Simulation summary

According to r2SCAN, Li_Cu in delafossite CuO2Y (space group R-3m) (1 in 13) has a substitution energy of -2.00 eV.